DFT results

CaMgHg₂Zn₃S₇ [Cm] by HSE06 hybrid DFT → energy of mixing from Mg2Hg2Zn3S7 and Ca2Hg2Zn3S7 in the Cm structure 4.917 meV/atom